Computed values

interstitial C near the interface of nitrided SiO2 on the polar faces of 4H-SiC, 0.6 Å into the amorphous SiO2 from interface 2, the C face, (000-1), of 4H-SiC against nitrided SiO2, bonded to 1 N + 1 O + 1 Si at charge +2, bonded to 1 N + 1 O + 2 Si at charge -2 / TASK (remark: one site in one model; includes a wider rearrangement of the stack; its depth differs with its charge; the same calculation in HSE06 missed its lab check) / effective correlation energy U (charge +1): -1.10 eV / effective correlation energy U (charge 0): 3.86 eV
Ni2Si (space group Pnma), substrate-free layer, 0.74 nm thick, parallel to the (100) plane, [010] transport at 300 K, 18-atomic-layer slab with two Ni-terminated surfaces, each cleaved 0.63 Å above the underlying Ni layer / r2SCAN (remark: not checked against measurements) / ballistic conductance per width (Fermi level shifted by -0.2 eV): 8.19 G₀/nm / ballistic conductance per width (Fermi level shifted by -0.1 eV): 7.05 G₀/nm / ballistic conductance per width (Fermi level shifted by +0.1 eV): 6.07 G₀/nm / ballistic conductance per width (Fermi level shifted by +0.2 eV): 5.10 G₀/nm
the reaction HfHCp(NH)* → HfH(NH)* + (Cp)* on Hf/N-terminated HfN(100) / rev-vdW-DF2 (remark: this method missed its lab check; the saddle has no imaginary mode on a rigid slab; a much lower path may exist; DFT didn't follow the whole path) / activation barrier from the adsorbed reactant: 1.68 eV
a 6-atom Sb cluster on 4H-SiC(0001), with one H on each top Si atom, lowest form found, unreacted with the surface / PBEsol (remark: the same calculation in r2SCAN+rVV10 missed its lab check) / binding energy per atom against free atoms (positive if bound): 2.61 eV / energy to split into adsorbed clusters of 4 and 2 atoms: 1.49 eV / energy to split into adsorbed clusters of 3 and 3 atoms: 3.15 eV
TiN (space group Fm-3m), vanadium interstitial / optB86b-vdW on r²SCAN geometries (remark: not checked against measurements) / solution energy (against bulk V): 7.79 eV
a-InGaZnO (In:Ga:Zn = 3:2:1), O atom (of a hydroxyl; neighbours Ga at 1.98 Å (which has 4 O), In at 2.17 Å (6 O); H at 0.978 Å; 0.98 Å from the defect) at interstitial H (charge -1; as a hydroxyl; nearest metals Ga at 2.4 Å, In at 2.5 Å, In at 2.8 Å, In at 3.0 Å and In at 3.6 Å) / r2SCAN (remark: such values missed their lab check; a learned potential made the glass; it may ionize in a larger cell; metals trap two of the electrons, and in HSE06 such forms are almost never as stable as charge +1; the sign means little, as η is near 1) / quadrupole coupling C_Q of ¹⁷O: 6.01 MHz / field-gradient asymmetry η: 0.88
ZrB2 (space group P6/mmm), migration of the oxygen interstitial / r2SCAN (remark: not checked against measurements) / migration barrier for diffusion in three dimensions (without zero-point energy): 1.20 eV / migration barrier for diffusion in three dimensions (with zero-point energy): 1.17 eV
amorphous In-Ga-Zn oxide (In:Ga:Zn = 2:1:3), O atom (bonded to 4 Zn; 2.64 Å from the defect) at interstitial H (charge -1; as H on metal; nearest metals Zn at 1.7 Å, Zn at 1.8 Å, Zn at 1.9 Å, Ga at 3.5 Å and In at 3.5 Å) / r2SCAN (remark: not checked against measurements; a learned potential made the glass; usually not the lowest form at this charge; includes a lasting rearrangement of the glass; without the cell's charged background, about 0.2 eV higher per unit of positive charge; with the core hole its sign may differ) / initial-state O 1s binding-energy shift (relative to its element's mean in the defect-free film): -0.57 eV / initial-state O 1s binding-energy shift (relative to the same atom without the defect): -0.44 eV